W2Mo2GeSi7 (Pm), Va_Si^{0} (site 1 of 7), 24-atom cell by PBE → N(E) within ~0.4 eV of E_F 0.371 states/eV per atom